Crystal; Symmetry; Theory; Cell volume per atom [Å³/atom]
Hf4NiB; #12; r2SCAN meta-GGA; 17.2
Al2SnSi2; #3; r2SCAN meta-GGA; 20.7